Compound  Space group  Case  Functional  Remark  Result
full-Heusler SnNi₂Sc  -  neutral Ni-site vacancy, Ni-rich  r2SCAN  -  energy of formation 0.1 eV
threefold vacancy beside Si in polar HfO2 at Δμ(O) = −4.5 eV  -  -  VASP (PBEsol, Makov-Payne)  Fermi level 2 eV below the conduction edge  energy cost of forming the defect 1.93 eV
Li₂SeO₃  C2/m, no. 12  -  HSE06  -  calculated bandgap energy 5.4 eV
Co₃DyB₂  P6/mmm, no. 191  (10-10) slab  RPBE  -  energy of nitrogen adsorption with the revised Perdew–Burke–Ernzerhof (RPBE) functional -1.34 eV